Calculated properties

* Ge₂O₆Ti in C2: LAK (remark: doubtful: it includes the strain energy of another functional's geometry) energy of mixing from TiO2 and GeO2 in the P3221 structure -3.123 meV/atom
* GeO₆Ti₂ in C2: revPBE (remark: doubtful: it includes the strain energy of another functional's geometry) energy of mixing from TiO2 and GeO2 in the P3221 structure 4.041 meV/atom